Compound	Space group	Theory	Result
Ca2MgGa3	No. 8	r²SCAN	bare plasma frequency ω_pl 3.58 eV; Fermi velocity v_F (rms) 6.13 ×10⁵ m/s; interconnect figure of merit ρλ 24.0 ×10⁻¹⁶ Ω m²; min. plasma freq. 2.55 eV; Drude plasma energy (maximum over directions) 4.03 eV; ρ_0λ along the best axis 19.1 ×10⁻¹⁶ Ω m²
TaFe2B2	No. 11	r²SCAN	minimum B–B interatomic distance 1.82 Å; Fe–B nearest-neighbor distance 2.00 Å; Ta–B nearest-neighbor distance 2.47 Å
AuHI	No. 69	r2SCAN+rVV10	electron density-of-states effective mass 0.57 m_e; effective conduction band density of states (300 K) 1.1e+19 cm⁻³; energy offset of the second conduction band from the first 0.10 eV; effective mass of holes 0.55 m_e; m_dh* 1.5 m_e; valence-band effective DOS at 300 K 4.5e+19 cm⁻³
Zr9Ir7In14	No. 225	r²SCAN	G 52.7 GPa; E 137 GPa; Poisson's ratio 0.30; theoretical density 9.99 g/cm^3; modulus of hydrostatic compression 116 GPa; A_U 0.01
Ti2NiGa3	No. 25	r²SCAN	C11 206 GPa; C12 75.4 GPa; C13 76.3 GPa; C22 255 GPa; C23 113 GPa; C33 256 GPa
cubic CsSnCl3	-	r2SCAN+rVV10	electron density-of-states effective mass 0.89 m_e; effective conduction band density of states (300 K) 2.1e+19 cm⁻³; energy offset of the second conduction band from the first 0.00 eV; effective mass of holes 0.093 m_e; m_dh* 0.086 m_e; valence-band effective DOS at 300 K 6.4e+17 cm⁻³
CeCmV2O8	No. 119	r2SCAN+U	effective mass of electrons 1.00 m_e
NiMn2Fe3(PO4)6	No. 1	r2SCAN+U	C44 52.0 GPa; C55 44.2 GPa; C66 55.0 GPa; C14 -11.1 GPa; C15 -3.2 GPa; C16 11.4 GPa
Hf3Ni2Au3	No. 189	r²SCAN	partial DOS of Hf 5d states at E_F per eV and Hf atom 0.93; partial DOS of Ni 3d states at E_F per eV and Ni atom 0.26; partial DOS of Au 5d states at E_F per eV and Au atom 0.14
Ce2NbReN6	P21/c	r²SCAN	bare Drude plasma energy 2.62 eV; smallest principal value of unscreened ħω_p 2.36 eV; lowest plasmon energy 13.90 eV; solar energy absorption of an opaque layer 55 %; fraction of daylight transmitted by a 10-nm-thick film 30 %; hyperbolic bandwidth 0.00 eV
MnTa2O6	No. 162	HSE06	calculated E_gap 4.21 eV
SrCaPd5As2	No. 123	r²SCAN	Fermi-level density of states 0.38 per eV per atom